DFT results

PET-OMAD-S (machine-learned potential) gives Mg2Cd3STe4 (Cm) a lowest optical phonon frequency at Γ (imaginary shown as negative) of 33.16 1/cm.

DFT-PBEsol predicts that Al2CoSi2 (C2/m) has a lowest optical phonon frequency at Γ (imaginary shown as negative) of 117.0 1/cm.

MACE-MPA-0 (machine-learned potential) gives In7N2P3As2 (Cm) a G_H of 26.96 GPa, an aggregate Young's modulus Y (VRH) of 71.60 GPa, a ν_VRH of 0.328 and a Vickers hardness H_V from an empirical formula of 4.072 GPa.

DFT-r2SCAN predicts that the neutral point defect V_Fe in Sn7Fe3 (Im-3m) (periodic cell with 40 atoms) has a mean outward displacement of first-shell atoms from the defect site of 0.083 Å and a maximum displacement of a host atom from its unrelaxed position of 0.206 Å.